First-principles data

Formula  System  Functional  Remark  Energy of the initial state relative to the neutral dangling bond alone, H2 in the gas and an electron at the conduction edge of Si [eV]  Energy of the transition state relative to the neutral dangling bond alone, H2 in the gas and an electron at the conduction edge of Si [eV]  Energy of the final state relative to the neutral dangling bond alone, H2 in the gas and an electron at the conduction edge of Si [eV]
silicon dangling bond back-bonded to three silicon atoms near the interface of SiO2 with Si(001)  0.7 Å into the Si from interface 2, total charge -1, reaction: Si-H + H in a bond of the channel → bare Si + H2  HISS  one path at one site in one model; the bonds that change differ from those named; the same calculation in HSE06 missed its lab check  -0.15  0.87  -0.23